PBE+rVV10L predicts that intermetallic Nb3Sn(111) surface [#221] (9.6-Å-thick slab) (remark: doubtful: the k-mesh, or the interpolation on it, may be too coarse) has a D(E) averaged from about 0.2 eV below to about 0.2 eV above EF of 1.075 states/eV per atom.
RPBE gives K(111) surface [#229] (7.6-Å-thick slab) a D(E) averaged from about 0.2 eV below to about 0.2 eV above EF of 0.875 states/eV per atom.